{"formula": "In5AlAs6", "sg": "P31m, no. 157", "case": "(10-10) surface, 19.1 Å slab", "xc": "DFT (LDA)", "ionization potential (IP) [eV]": 5.07}
{"formula": "Al2BP3", "case": "slab model of the (100) surface, slab thickness of about 7 Å, indexed in the ordered cell, P atoms nearest the surface replaced with As", "xc": "TASK", "ionization potential (IP) [eV]": 5.54}
{"formula": "Bi2Te3", "sg": "Pnma", "case": "sheet, 1 layer", "xc": "r2SCAN+rVV10", "ionization potential (IP) [eV]": 5.45, "measured": "Bi2Te3 (R-3m): ionisation energy 5.3 eV (photoemission threshold)"}
{"formula": "NaInSi2O6", "sg": "C2/c, no. 15", "case": "(001) surface, 10.3 Å slab", "xc": "vdW-DF2", "ionization potential (IP) [eV]": 5.91}
{"formula": "Sr2Zn3O5", "case": "slab model of the (010) surface, slab thickness of about 8 Å, indexed in the ordered cell, Zn atoms nearest the surface replaced with Hg", "xc": "DFT (r2SCAN)", "ionization potential (IP) [eV]": 4.59}
{"formula": "Ge2SeTe", "sg": "Pmc21, no. 26", "case": "two-dimensional crystal, layer number N = 1", "xc": "rev-vdW-DF2", "ionization potential (IP) [eV]": 4.55}
{"formula": "Mg2Cd3S4Se", "sg": "Imm2, no. 44", "case": "(010) surface, 8.2 Å slab", "xc": "DFT-PBEsol", "ionization potential (IP) [eV]": 5.89}
{"formula": "HgZnO2", "sg": "I-42d, no. 122", "case": "(110) surface, 8.8 Å slab", "xc": "DFT (r2SCAN)", "ionization potential (IP) [eV]": 6.27}
{"formula": "Sr5S4Se", "sg": "C2/m, no. 12", "case": "(100) surface, 18.4 Å slab", "xc": "HSEsol", "ionization potential (IP) [eV]": 4.04}
{"formula": "AgNbSe3", "sg": "Cmcm, no. 63", "case": "(100) surface, 3.5 Å slab", "xc": "r2SCAN+SOC", "ionization potential (IP) [eV]": 6.00}
{"formula": "MgCu2GeSe4", "sg": "I-42m, no. 121", "case": "(100) surface, 5.7 Å slab", "xc": "PBEsol+D3", "ionization potential (IP) [eV]": 5.39}
{"formula": "KAsF6", "sg": "R-3m, no. 166", "case": "(11-20) surface, 15.0 Å slab", "xc": "hybrid DFT (HSE06)", "ionization potential (IP) [eV]": 11.27}
{"formula": "In2SSe2", "sg": "C2/m", "case": "sheet, 2 layers", "xc": "rVV10", "ionization potential (IP) [eV]": 6.19}
{"formula": "BaS3", "sg": "Aea2, no. 41", "case": "(100) surface, 13.7 Å slab", "xc": "hybrid DFT (HSE06)", "ionization potential (IP) [eV]": 4.92}
{"formula": "Sr2SnO4", "sg": "Cmce, no. 64", "case": "(110) surface, 5.2 Å slab", "xc": "DFT-PBEsol", "ionization potential (IP) [eV]": 4.51}
{"formula": "LiBaBi", "sg": "P63/mmc", "case": "(11-20) surface, 5.0 Å film", "xc": "revTPSS", "ionization potential (IP) [eV]": 2.76}
{"formula": "hexagonal LaH3O3", "case": "(0001) surface, 7.6 Å slab", "xc": "DFT-PBEsol", "ionization potential (IP) [eV]": 5.87}
{"formula": "K2CdGeO4", "sg": "I-4, no. 82", "case": "(100) surface, 14.7 Å slab", "xc": "r2SCAN+D3(BJ)-ATM", "ionization potential (IP) [eV]": 5.89}
{"formula": "SnHgS2", "sg": "P-1, no. 2", "case": "(001) surface, 9.2 Å slab", "xc": "DFT-PBEsol", "ionization potential (IP) [eV]": 5.91}
{"formula": "Zr2N2O", "sg": "C2/m, no. 12", "case": "(010) surface, 8.5 Å slab", "xc": "HSE12s", "ionization potential (IP) [eV]": 5.21}
{"formula": "K4ThO4", "sg": "C2/m, no. 12", "case": "(010) surface, 5.6 Å slab", "xc": "DFT (r2SCAN)", "ionization potential (IP) [eV]": 2.27}
{"formula": "Li2RaGeSe4", "sg": "I-42m, no. 121", "case": "(100) surface, 7.0 Å slab", "xc": "MS0", "ionization potential (IP) [eV]": 5.96}
{"formula": "MgMoN2", "sg": "P63/mmc, no. 194", "case": "(11-20) surface, 5.8 Å slab", "xc": "hybrid DFT (HSE06)", "ionization potential (IP) [eV]": 3.53}
{"formula": "HfSnSSe3", "case": "neutral Se vacancy (site 2 of 3) in a sheet, 24-atom cell", "xc": "MS1", "ionization potential (IP) [eV]": 5.94}
{"formula": "Ba6PtS5", "sg": "C2/m, no. 12", "case": "(010) surface, 6.7 Å slab", "xc": "hybrid DFT (HSE06)", "ionization potential (IP) [eV]": 4.02}
{"formula": "HgSbP", "sg": "P3m1", "case": "(11-20) surface, 5.8 Å film", "xc": "hybrid DFT (HSE06)", "ionization potential (IP) [eV]": 4.70}
{"formula": "GeSiO4", "sg": "Pc, no. 7", "case": "(010) surface, 14.2 Å slab", "xc": "DFT (r2SCAN)", "ionization potential (IP) [eV]": 8.31}
{"formula": "AlSiCN", "sg": "P3m1, no. 156", "case": "(11-20) surface, 7.7 Å slab", "xc": "hybrid DFT (HSE06)", "ionization potential (IP) [eV]": 5.69}
{"formula": "MgCdS2", "sg": "Pmmn, no. 59", "case": "(010) surface, 15.9 Å slab", "xc": "SCAN+rVV10", "ionization potential (IP) [eV]": 5.55}
{"formula": "perovskite YRuO3", "case": "(001) surface, 5.1 Å slab", "xc": "HSEsol", "remark": "doubtful: this k-mesh is coarse for a metal", "ionization potential (IP) [eV]": 5.64}
{"formula": "SiTe", "sg": "Cmc21", "case": "sheet, 2 layers", "xc": "rev-vdW-DF2", "ionization potential (IP) [eV]": 4.47}
{"formula": "NaBaAgSnSe4", "sg": "I-4, no. 82", "case": "(100) surface, 3.7 Å slab", "xc": "PBEsol+D3(BJ)+SOC", "ionization potential (IP) [eV]": 5.93}